DFT results

According to r2SCAN+rVV10, monoclinic Pb2HfF8 in C2/m has a magnetic moment per atom of 0.00 μB per atom.
According to r2SCAN+rVV10, LaAuIn in P-62m has a magnetic moment per atom of 0.00 μB per atom.
According to DFT (r2SCAN), MoMn3B4 in Pm has a maximum local magnetic moment of 2.60 Bohr magnetons, a volume magnetization μ_0M of 1.17 T, a magnitude of the spin polarisation of the Fermi-level density of states of 11 % and an energy change from FM to the most stable non-FM ordering of 79 meV per magnetic atom.
According to r2SCAN+rVV10, a (010) slab of monoclinic CsAuSnS3 in C2/m has an E_surf of 0.24 J/m2.
According to DFT (r2SCAN), orthorhombic Zr3CBi in Cmcm has a specific surface energy of the easiest face in its most favourable termination of 0.58 J/m2 and a work function of the most stable termination of the lowest-energy surface of 4.48 eV.
According to DFT (PBEsol), a (20-21) slab of MAX-phase niobium gallium carbide has an E_surf of 2.35 J/m2.
According to hybrid DFT (HSE06), monoclinic K2SiSeS2 in C2/m has a calculated E_g (direct) of 3.59 eV and a calculated energy gap including spin-orbit interaction of 3.53 eV.
At the DFT (r2SCAN) level, tetragonal Mg2Ag30O in P4/mmm (non-spin-polarized) shows a formation energy per atom of -0.09 eV atom⁻¹.
According to DFT (r2SCAN), interstitial H in Hf3Zn3N in Fd-3m has a binding energy of an extra hydrogen atom to the host lattice of 0.49 eV, a change in cell volume induced by one extra hydrogen atom of 0.3 Å³ and a change in the cell's net magnetic moment due to a single hydrogen interstitial of 0.00 Bohr magnetons.
At the hybrid DFT (HSE06) level, tetragonal KInTe2 in I4/mcm shows a calculated electronic band gap of 1.76 eV.
At the DFT (r2SCAN) level, a (100) slab of monoclinic Al2Te3 (aluminum telluride) in Cc (remark: may be polar) shows an E_surf of 0.41 J/m2.
At the hybrid DFT (HSE06) level, magnetoplumbite-type SrCo12O19 shows a calculated electronic band gap of 0.88 eV.
At the DFT (r2SCAN) level, a neutral oxygen vacancy defect in triclinic Sr2FeIrO6 in P-1 (O-rich chemical potentials) shows an energy of formation of 3.20 eV.
At the DFT (r2SCAN) level, orthorhombic PrCuGa2 in Cmcm shows a volume of 19.7 Å³/atom.
According to DFT (r2SCAN), the (10-1) surface of LiCdGe in P21/c (remark: perhaps lowered by a distortion) has an E_surf of 0.53 J/m2.
At the Slack's formula on r2SCAN's elastic constants level, tetragonal Zr15WO32 in I-42m shows a lattice thermal conductivity at 300 K from the Slack model of 2.1 W/m-K.
At the DFT (r2SCAN) level, cubic LaNi4Pt in F-43m shows a maximum local magnetic moment of 0.60 Bohr magnetons, a volume magnetization μ_0M of 0.30 T, a magnitude of the spin polarisation of the Fermi-level density of states of 66 % and an energy change from FM to the most stable non-FM ordering of 13 meV per magnetic atom.
According to r2SCAN+U, interstitial silver in triclinic BaDyFe4O7 in P1 (remark: 4f moments left out) has a change in cell volume induced by one extra silver atom of 18.6 Å³ and a change in the cell's net magnetic moment due to a single silver interstitial of -1 Bohr magnetons.
At the r2SCAN+rVV10 level, a (001) slab of monoclinic AsS2 in C2 shows an electron affinity E_ea calculated with a semilocal XC functional of 3.89 eV and a semilocal ionisation potential IP = E_vac − E_V of 5.54 eV.
According to HSE06+D3, tetragonal Ag2CdSnTe4 in I-42m has a formation energy per atom of -0.21 eV atom⁻¹.
At the hybrid DFT (HSE06) level, monoclinic CsAs3O8 in C2/c shows a calculated E_g (direct) of 4.70 eV and a calculated energy gap including spin-orbit interaction of 4.70 eV.
At the DFT (r2SCAN) level, triclinic Li8Nb2O9 in P-1 shows a bulk elastic modulus of 106 GPa.
At the r2SCAN+U level, CuNiMnO4 in P4322 shows a volume of 10.1 Å³/atom.
At the r2SCANh level, hexagonal Zr2SiN in P6_3/mmc shows a volume of 15.4 Å³/atom.